Computed values

rev-vdW-DF2 gives the band of the symmetric Mo-C stretch of CH3 bonded to three Mo (mixed with the rock of CH3 bonded to three Mo; one mode per cell) at the reacting site after the step GaMe3 → GaMe2* + Me* on bare molybdenum (110) substrate (1.1 nm² cell) (remark: the product may have lower forms) an average bond length for the stretching mode of 2.356 Å. HSE06 gives an O vacancy with added 2 H near the interface of orthorhombic HfO2(100) on amorphous SiO2 (0.3 Å into the orthorhombic HfO2 from interface 1) (remark: one site in one model; the passivant doesn't stay bonded at the defect; its depth differs with its charge; this method missed its lab check) a Fermi-contact term A_iso for Hf-177, atom of highest spin density, q = +3 of 248.9 MHz. optB88-vdW on rev-vdW-DF2 geometries predicts that an ordered monolayer of the amine C12H27N (R-NH2 → RNH2*, R = dodecyl) on adsorbate-free Ru(10-10) surface (4.36 molecules per nm², 1 per cell) (remark: not checked against measurements; noisy by about 0.05 eV) has a surface work function prior to functionalisation of 5.05 eV. r2SCAN gives an O atom (bonded to 1 In, 1 Ga and 2 Zn; 3.88 Å from the defect) at an O vacancy holding one H (charge -1; as H on metal; the missing O was bonded to 1 Ga and 3 Zn; nearest metals Ga at 1.8 Å, Zn at 2.0 Å, Zn at 2.0 Å, Zn at 2.6 Å and In at 3.3 Å) in amorphous oxide with a metal composition of In:Ga:Zn = 1:3:6 (remark: such values missed their lab check; a learned potential made the glass; it may ionize in a larger cell; metals trap two of the electrons, and in HSE06 such forms are almost never as stable as charge +1) a ¹⁷O QCC (C_Q) of 2.72 MHz and an asymmetry parameter of the nuclear quadrupole interaction of 0.76. r²SCAN+rVV10 gives a Cu adatom on Mg(0001) (remark: this method missed its lab check on metal adatoms; one such structure, met by chance) an E_ads (free-atom reference) after it has entered or rearranged the surface of -3.471 eV. PBEsol + Landauer transport gives the fcc Cu(111)/O/fcc Cu(111) junction with 28.6 O atoms per nm² (listed from the bottom up, close-packed rows parallel, the two leads twinned) (remark: the same calculation in r2SCAN missed its lab check on sharp joins of pure metals; an idealized interface; a lower structure may exist) an AR of 53.6 fΩ m², an average reflection probability R of 98.4 % and a Landauer conductance per unit cross-sectional area of 0.01837 ×10¹⁵ S/m². PBE0-D3(BJ) on r²SCAN+rVV10 geometries predicts that the reaction Ga-O + HCl → Ga-Cl + H-O of one molecule with one Ga-O bond in amorphous Ga2O3 (at one 1.84 Å bond picked as typical, with the attacked Ga bonded to 4 O, and the leaving O to 3 Ga at angles of 114° and 114° to the bond) (remark: a learned potential made the glass; the molecule falls apart with no barrier; the attacked bond doesn't fully break) has a calculated cell bandgap at the Γ point after the reaction of 4.32 eV. rev-vdW-DF2 predicts that the reaction AlH3(N(CH3)3)* → AlH2(N(CH3)3)* + H* on Al/Ni-terminated NiAl(110) precovered with 2.4 dmap per nm² (1.64 nm² cell, dmap: 1-dimethylamino-2-propoxide) (remark: this method missed its lab check on clean surfaces' barriers; the layer has a lower arrangement that the search missed) has an E_TS − E_IS, with the adsorbed reactant as initial state of 0.10 eV. RPBE-D3//r²SCAN+rVV10 predicts that Zr(NEtMe)4 adsorbed on Ge(100)-(2×1), with one OH and one H on each dimer, and every OH on the same side of the row (coverage 0.39 per nm², reacted: ZrC12H33N4 (with H from the surface, on O)) (remark: not checked against measurements; other products may be lower) has an energy of reactive adsorption from the gas phase, negative for exothermic adsorption of -2.36 eV. CCSD(T)//ωB97X-D3(BJ) predicts that the gas-phase ion-pair formation e⁻ + Si(CH2SiMe3)Cl3 → SiCl3⁻ + CH2SiMe3⁺ (rearranged) + e⁻ (remark: not checked against measurements) has an E_th (thermochemical, 0 K) of 7.71 eV. LAK on r²SCAN geometries predicts that an O atom (neighbours Zn at 1.95 Å (which has 4 O), Zn at 2.12 Å (4 O), In at 2.19 Å (5 O), In at 2.35 Å (6 O); 2.2 Å from the defect) at an O vacancy (charge +2; the missing O was bonded to 1 In and 4 Zn; nearest metals Zn at 2.0 Å, Zn at 2.1 Å, Zn at 2.3 Å, In at 2.4 Å and Zn at 3.0 Å) in amorphous In-Zn-O with In:Zn = 1:3 (remark: such values missed their lab check; a learned potential made the glass; includes a lasting rearrangement of the glass) has a ¹⁷O QCC (C_Q) of 2.51 MHz and an asymmetry parameter of the nuclear quadrupole interaction of 0.63. PBEsol gives C at the Σ19 (116)[1-10] STGB in bcc W (one solute atom per 0.62 nm²) (remark: the same calculation in r2SCAN missed its lab check) an impurity segregation energy at the preferred site with respect to an interstitial position in bulk W (negative = exothermic) of -2.83 eV. RPBE//rev-vdW-DF2 predicts that WOF4* → WF4* + O* on H-precovered, Si-terminated tetragonal WSi2(112) (7.2 H/nm²) (1.24 nm² cell) (remark: DFT didn't follow the whole path; it binds differently on the clean surface; the clean surface's value is doubtful) has a ΔE_TS relative to the clean surface (gas-phase reference for both) of 0.04 eV. rev-vdW-DF2//r²SCAN+rVV10 gives the reaction Cr(hfac)3* → Cr vacancy + Cr(hfac)3(g) at a top Cr atom (originally bonded to 5 F) on CrF3(01-12) at its fivefold site (1.27 nm² cell) (remark: not checked against measurements; a state may be metastable; crowded by its periodic images; includes a rearrangement of the surface; its electronic state is in doubt) a desorption energy of the volatile etch product of 1.99 eV. LAK on r²SCAN geometries gives a Zn atom (bonded to 4 O; 1.86 Å from the defect) at an O vacancy (charge 0; the missing O was bonded to 1 In and 2 Zn; nearest metals Zn at 1.6 Å, In at 1.6 Å, Zn at 1.9 Å, Ga at 3.4 Å and Ga at 3.6 Å) in amorphous oxide with a metal composition of In:Ga:Zn = 1:2:1 (remark: such values missed their lab check; a learned potential made the glass) a nuclear quadrupole coupling constant C_Q of ⁶⁷Zn of -21.9 MHz. transition-state theory on HSE06-D3(BJ)//r²SCAN+rVV10 predicts that the etch step CF3I(g) → CF3 (on 1 Si) + I (on 1 Si) (CF3I breaking its C-I bond) on pristine Si(100) in the p(2×2) asymmetric-dimer structure (1.18 nm² cell) (remark: not checked against measurements) has a log10 reaction rate (s⁻¹ per free site, from gas, 1 Torr, 600 °C) of 3.8, a log10 k (k in s⁻¹, reaction from the adsorbed state, 25 °C) of 6.9, a log10 k (k in s⁻¹, reaction from the adsorbed state, 250 °C) of 9.6 and a log10 k (k in s⁻¹, reaction from the adsorbed state, 600 °C) of 11.0.